DFT results

With hybrid DFT (HSE06), we obtain for Cu3Al3Si5P8Se4 [I-4] a computed smallest direct gap of 1.79 eV, a ρ of 3.56 g/cc and a ΔE vs. competing phases of 24 meV per atom.
With DFT (r2SCAN), we obtain for a (100) slab of ThMnNi4 [F-43m] a r2SCAN E_ads(N2, molecular) of -0.80 eV.